First-principles data

| crystal | symmetry | method | result |
|---|---|---|---|
| rhombohedral Cr₈Mn₃AgS₁₆ | R3m | DFT (r2SCAN) | 3p orbital population per S atom (occupied states) 4.8; mean energy of the filled sulfur 3p states measured from the Fermi level -3.26 eV |
| tetragonal Pt₂CeSi₂ | P4/nmm | DFT (r2SCAN) | d(log moment)/d(log volume) 1.26; bulk modulus 151 GPa |